Computed values

Ga4Al2O9 (space group P-3c1, no. 165), neutral oxygen vacancy (V_O), O-rich by DFT-r2SCAN -> formation energy E_f 5.56 eV
Ho5Tl2Ga (space group I4/mcm, no. 140), neutral thallium vacancy (V_Tl), Tl-rich by DFT-r2SCAN -> formation energy E_f 2.51 eV
ordered Cd0.125Zn0.875S (space group F-43m, no. 216), neutral zinc vacancy (V_Zn), Zn-rich by DFT-r2SCAN -> formation energy E_f 4.59 eV
Ba2Mg15Al2 (space group C2/m, no. 12), neutral magnesium vacancy (V_Mg), Mg-rich by r2SCAN+rVV10 -> formation energy E_f 0.99 eV
rucklidgeite (PbBi2Te4), neutral tellurium vacancy (V_Te), Te-rich by r2SCAN+rVV10 -> formation energy E_f 1.99 eV
Hf5CN4 (space group R-3m, no. 166), neutral nitrogen vacancy (V_N), N-rich by DFT-r2SCAN -> formation energy E_f 3.34 eV
CuMg2GaSe4 (space group I-42m, no. 121), neutral gallium vacancy (V_Ga), Ga-rich by r2SCAN+rVV10 -> formation energy E_f 4.07 eV
ordered Mg0.75Cd0.25Te (space group P-4m2, no. 115), neutral cadmium vacancy (V_Cd), Cd-rich by r2SCAN+rVV10 -> formation energy E_f 3.28 eV